{"compound": "transition state of the gas-phase addition Mo((CH3)3CN)2Cl2 + HI → Mo((CH3)3CNH)((CH3)3CN)Cl2I", "system": "via the spin-singlet route", "method": "ωB97X-D3(BJ)", "H-I distance (breaking bond) [Å]": 1.79, "H-I Mayer bond order (breaking bond)": 0.69, "distance between the Mo and I atoms of the bond being made [Å]": 3.49, "forming-bond Mo-I Mayer BO": 0.28, "distance between the H and N atoms of the bond being made [Å]": 1.45, "forming-bond H-N Mayer BO": 0.21}
{"compound": "the reactant complex of the gas-phase protolysis CuI + (CH3)2NNH2 → Cu(CH3N(CH3)NH) + HI", "system": "singlet", "method": "ωB97X-D3(BJ)", "H–I separation for the bond created by the reaction [Å]": 4.83, "Mayer bond order for the hydrogen–iodine bond established in the course of the reaction": 0.00}
{"compound": "gas-phase protonolysis TS for Ti(OH)2I2 + H2O → Ti(OH)3I + HI", "system": "via the spin-singlet route", "method": "ωB97X-D3(BJ)", "distance between the H and I atoms of the bond being made [Å]": 1.83, "forming-bond H-I Mayer BO": 0.64}